| formula | system | theory | remark | energy of the transition state less that on the clean surface, both relative to the gas [eV] |
|---|---|---|---|---|
| N2O* decomposition to NO* + N* over Ru(0001) in the presence of coadsorbed ethylcyclopentadienyl (EtCp) at 1.9 nm⁻² | supercell area of 1.59 nm² | r2SCAN+rVV10//rev-vdW-DF2 | the same calculation in rev-vdW-DF2 missed its lab check on clean surfaces' barriers; the clean surface's value is doubtful; the clean surface's cell may differ in width | -0.30 |